Calculated properties

Compound; Space group; Case; Functional; Remark; Result; measured
F6InY; R-3; -; r2SCAN+rVV10; -; "density 4.30 g/cc; decomposition energy ΔEd (compound minus competing phases) 82 meV/atom; E_coh per atom 5.15 eV per atom"; -
α-O2Pt; P-3m1; -; hybrid DFT (HSE06); -; calculated Eg (direct) 3.61 eV; -
ClLiO3; R-3; (0001) surface; band alignment in G0W0 (on r2SCAN's bands); -; "quasiparticle ionisation energy (IE) from G_0W_0 8.48 eV; EA (G0W0, most stable surface) -0.10 eV"; -
Al2Ba2Be4O9; P-62c; -; DFT (r2SCAN); -; total magnetic moment per atom 0.0 Bohr magnetons per atom; -
CaSn2Cl6; R-3m; (0001) surface; r2SCAN+rVV10; -; E_surf 0.1 J m⁻²; -
AlSiY; Cmcm; -; DFT (r2SCAN); -; total magnetic moment per atom 0.0 Bohr magnetons per atom; -
Rb2B9C2N7; Amm2; -; DFT (r2SCAN); -; calculated electronic band gap 1.7 eV; -
AlRhTm; Pnma; -; DFT (r2SCAN); -; "density 9.00 g/cc; decomposition energy ΔEd (compound minus competing phases) -47 meV/atom; electronic density of states at the Fermi level N(EF) 0.53 per eV per atom"; -
SnTh3; Pm-3n; -; DFT (PBE); -; total magnetic moment per atom 0.0 Bohr magnetons per atom; -
AlLaSi; P-6m2; -; DFT (r2SCAN); -; "density 4.65 g/cc; E_coh per atom 4.80 eV per atom; electronic density of states at the Fermi level N(EF) 0.228 per eV per atom"; -
Bi2NNb2; P-3m1; -; DFT (r2SCAN); -; total magnetic moment per atom 0.0 Bohr magnetons per atom; -
cubic Li3Bi; Fm-3m; -; r2SCAN+rVV10; -; formation energy per atom -0.6 eV per atom; formation enthalpy -230 kJ/mol
half-Heusler IrSbZr; -; (110) surface; r2SCAN+rVV10; -; "E_vac − E_VBM (slab's XC functional) 4.44 eV; χ (same functional as the slab calculation) 2.75 eV"; -
a hole in corundum In2O3 at strains of −1.6% and −1%; -; -; HSE with exact exchange tuned to Koopmans' condition for each design; -; residual energy E_res once the hole has left 0.000 eV; -
PdPtIn; C2/m; (11-2) surface; DFT (r2SCAN); -; E_surf 1.2 J m⁻²; -
boron-doped diamond (C) with [B] = 10^20.7 cm⁻³ grown at 1500 °C; -; -; VASP (PBEsol); -; "log10 p (cm^-3) 20.70; log10 concentration at the solubility limit (at./cm³) 20.08; chemical-potential supersaturation 0.495 eV"; -
CuGe4Zr2; Cmcm; -; DFT (r2SCAN); -; calculated electronic band gap 0.0 eV; -
Si doped with Al at 1×10¹⁷ cm⁻³ under +0.6% strain; -; -; effective-mass theory with HSE06 parameters and dopant level; -; dopant ionization energy 39.9 meV; -
HfO2: monoclinic HfO2 with 1 C and 4 H added, in charge state +2, structure 1f9fdb; -; -; our DFT code (PBEsol); -; E − E_start 0.47 eV; -
CaMg2Ni3Tb2; Cm; -; DFT (r2SCAN); -; volume per atom 22 Å^3/atom; -
Pd on Rh(100), at 440 K and 0.2 ML/s; -; -; VASP (PBE); -; "terrace migration energy Em 0.694 eV; log10 of the island density in cm⁻² 12.35; fraction of the seed layer still exposed at 1 ML 13.0 %; atoms entering the seed layer via the exchange mechanism 0.0 %"; -
Ge, doped with 10^19.7 cm⁻³ Ga, grown at 900 °C; -; -; VASP (PBEsol); -; "log10 p (cm^-3) 19.70; acceptor ionization energy 0.00790 eV; chemical-potential supersaturation -0.849 eV"; -
MoN2Ti; R-3m; (10-11) surface; r2SCAN+rVV10; perhaps lowered by a distortion; E_surf 1.9 J m⁻²; -
Si: silicon with 1 As, 2 N and 1 H added, in charge state +1, structure 21ee03; -; -; our DFT code (PBEsol); -; E − E_start -0.38 eV; -
nitratine (NNaO3); R-3c; -; DFT (r2SCAN); -; calculated Eg (direct) 3.94 eV; -
Na2PtC2; P-3m1; -; hybrid DFT (HSE06); -; calculated Eg (direct) 1.00 eV; -
TiVRe2; Fm-3m; (111) surface; r2SCAN+rVV10; -; E_surf 3.9 J m⁻²; -
Br|Si5|H at +3% strain with 24×10¹² holes per cm²; -; -; VASP (PBE, rigid bands); -; "bandgap Stark shift 19 meV; SiO₂-equivalent thickness of the total gate capacitance 1.56 nm"; -
L21 InPd2Zr; -; (111) surface; DFT (r2SCAN); -; E_vac − EF 4.5 eV; -
Ba2CuN2Ni; P-1; -; DFT (r2SCAN); -; "density 5.77 g/cc; E_coh per atom 4.23 eV per atom; electronic density of states at the Fermi level N(EF) 0.29 per eV per atom"; -
Au2Ta; P4/nmm; -; DFT (r2SCAN); -; formation energy per atom -0.1 eV per atom; -
NaBa2VO5; Cc; -; DFT (r2SCAN); -; calculated Eg (direct) 2.24 eV; -